DFT results

- RbKNaSb [P6_3mc]: GGA-PBEsol elastic Debye temperature 173.2 K